[PBEsol on HSE06 geometries] 4H-SiC [P63mc], Fe on Si's site, 4H polytype, charge -1, spin 5/2, on the hexagonal site of Si, about C3v symmetry, nucleus: C with 4 Si at 1.87 to 1.89 Å, 4.77 Å from the atom with the most spin, mean of 6 alike: isotropic ¹³C hyperfine coupling a = 2.29 MHz, axial ¹³C hyperfine coupling b (A∥ = a + 2b) = 0.56 MHz, net spin on the atom (in its Voronoi cell) = 0.020 electrons
[DD-PBE0 on HSE06 geometries] C [Fd-3m], Cu on C's site, charge +1, spin 1, about C3v symmetry, nucleus: C with 3 C at 1.49 to 1.52 Å and 1 Cu at 1.79 Å, 1.79 Å from the atom with the most spin, mean of 3 alike: isotropic ¹³C hyperfine coupling a = 25.0 MHz, axial ¹³C hyperfine coupling b (A∥ = a + 2b) = 21.6 MHz, net spin on the atom (in its Voronoi cell) = 0.346 electrons
[r²SCAN on HSE06 geometries] α-quartz SiO2 [P3221, #154], C–P defect pair (C_Si–P_Si), charge 0, spin 1/2, about C1 symmetry, nucleus: C with 3 O at 1.35 to 1.37 Å, part of the defect and with the most spin (remark: this charge is never the stable one; in a test radical the isotropic part was over 25% off the all-electron value): isotropic ¹³C hyperfine coupling a = 533 MHz, axial ¹³C hyperfine coupling b (A∥ = a + 2b) = 74.1 MHz